Compound & Space group & System & Theory & Remark & Result \\
\hline
Ag₃Sn & - & (0001) surface slab, about 7 Å thick, with indium in place of the outermost tin & PBEsol & doubtful & D(E) averaged from about 0.2 eV below to about 0.2 eV above E_F 0.525 states/eV per atom \\
Ca₄RuO₆ & R3̄c, #167 & - & v2-sregTM & doubtful & D(E) averaged from about 0.4 eV below to about 0.4 eV above E_F 0.180 states/eV per atom \\
HfRh₂Ag & P4/mmm, #123 & neutral V_Ag, 32-atom simulation cell, with respect to the elemental phases & HSE06 & doubtful: it includes the strain energy of another functional's geometry & energy of formation 1.93 eV \\
In₂Ga₂S₃Te₃ & - & P_S (site 1 of 3) in a sheet, on 1 of 6 sublattice sites & PBEsol & - & substitution energy E_sub 1.48 eV \\
RuIrCo₄ & Amm2, #38 & - & SevenNet-0 (machine-learned potential) & - & formation energy 0.10 eV/atom \\
(100)-oriented MgZr surface & P4/nmm, #129 & film thickness 9.2 Å & HSE06 & - & E_vac − E_F 3.33 eV \\
(112̄0)-oriented CaYSeS surface & R3m, #160 & film thickness 5.9 Å & HSE06 & - & computed energy gap 0.00 eV \\
(110)-oriented Zr₂Co₂Sn surface & Cmmm, #65 & film thickness 7.4 Å & r2SCAN & - & surface formation energy 1.85 J m-2 \\
2H-tantalum disulfide & - & I_S, on 1 of 16 sublattice sites & rVV10 & - & substitution energy E_sub 0.33 eV \\
(001)-oriented Y₂NiAl₄Si₂ surface & I4/mmm, #139 & film thickness 9.5 Å & vdW-DF2 & - & E_vac − E_F 3.11 eV \\
MgHfNiCu & F-43m & (110) surface, 6.6 Å film & r2SCAN & - & average nearest-neighbor distance ⟨d_NN⟩ 2.596 Å; slab thickness between the outermost nuclei 4.649 Å; shortest interatomic distance d_min 2.479 Å \\
GeSiC & I41md & - & mBEEF & - & D(E) averaged from about 0.4 eV below to about 0.4 eV above E_F 0.103 states/eV per atom \\
Cd5Se3Te2 & R3m & (010) surface, 8.8 Å film & PBEsol & - & ionization potential 5.51 eV \\
Hf₃PtCu₂Zn₃ & P31m, #157 & neutral Pt_Zn, 27-atom supercell & HSE06 & - & D(E) averaged from about 0.4 eV below to about 0.4 eV above E_F 0.543 states/eV per atom \\
CsCl₂ & I4/mmm, #139 & K_Cs, on 1 of 10 sublattice sites & B1WC & - & computed widest DOS gap near the Fermi level E_F 4.116 eV; computed HOMO-LUMO gap 4.116 eV \\
(010)-oriented CsBeBr₃ surface & Cmc2₁, #36 & film thickness 14.2 Å & r2SCAN & doubtful: the cells may differ in a second way, such as a distortion that only some of them made, so their differences needn't come from the stated change & electron affinity (EA) 1.31 eV \\
ZrCo₂P₂ & P3̄m1, #164 & - & LDA & - & computed energy gap 0.00 eV \\
La2CoGe2 & C2/m & neutral La vacancy (8-fold site), 30-atom cell, from the pure elements & PBEsol & - & energy of formation 3.09 eV \\
Co₄PdPt₃ & Cm, #8 & - & PET-OMat-S (machine-learned potential) & - & volume 13.4 Å^3/atom \\
α-silver gallium oxide & R3̄m, #166 & Pb_Ag, on 1 of 7 sublattice sites & r2SCAN & - & net spin magnetization integrated over the cell 0.964 Bohr magnetons; largest atomic spin magnetic moment 0.088 Bohr magnetons \\
PdAu₃Cu₂In₃ & P6̄2m, #189 & - & HSE06 & - & computed energy gap 0.00 eV \\
ScV₂Ga₄ & I4/mmm, #139 & - & HLE17 & - & D(E) averaged from about 0.2 eV below to about 0.2 eV above E_F 0.560 states/eV per atom \\
Nb₃O₂N & P4/mmm, #123 & - & HSE06 & - & D(E) averaged from about 0.4 eV below to about 0.4 eV above E_F 0.148 states/eV per atom \\
Ru₃Cu₈ & C2/m, #12 & Co_Ru (next to 11 Cu and 1 Ru), on 1 of 9 sublattice sites & PBEsol & - & D(E) averaged from about 0.4 eV below to about 0.4 eV above E_F 1.001 states/eV per atom; spin polarization near E_F -7.44 %; net spin magnetization integrated over the cell 3.227 Bohr magnetons; largest atomic spin magnetic moment 1.512 Bohr magnetons \\
WMoRh₂Co₄ & Amm2, #38 & - & HSEsol & - & D(E) averaged from about 0.4 eV below to about 0.4 eV above E_F 0.399 states/eV per atom; spin polarization near E_F 2.33 %; largest atomic spin magnetic moment 1.629 Bohr magnetons \\
Sc₂Ni₆Si & - & (100) surface slab, thickness: approx. 8 Å, indexing: ordered cell & PBEsol & - & D(E) averaged from about 0.2 eV below to about 0.2 eV above E_F 0.675 states/eV per atom \\
CaYO₄ & Cm, #8 & - & MACE-MPA-0 (machine-learned potential) & - & formation energy -2.58 eV/atom \\
Ca3Mg2Ag & P4/mmm & (110) surface, 10.5 Å film & r2SCAN+D3(BJ) & - & surface formation energy 0.75 J m-2 \\
ordered Mg₀.₅Zn₀.₅O & Pmc2₁, #26 & P_O (next to 3 Mg and 1 Zn), on 1 of 16 sublattice sites & PBEsol & - & substitution energy E_sub 6.83 eV \\
(100)-oriented Cs₂SnCl₂At₂ surface & I4/mmm, #139 & film thickness 8.3 Å & HSE06 & - & computed smallest valence-to-conduction band gap at the same k-point 2.484 eV \\
Ta2W & - & (110) film, about 9 Å thick ({611} on the underlying cubic axes) & BEEF-vdW & - & D(E) averaged from about 0.2 eV below to about 0.2 eV above E_F 1.003 states/eV per atom \\
La₂AgAu₃Sn₄ & P4̄m2, #115 & neutral Ag_Sn (site 2 of 3), 30-atom supercell & r2SCAN+SOC & - & D(E) averaged from about 0.4 eV below to about 0.4 eV above E_F 0.357 states/eV per atom \\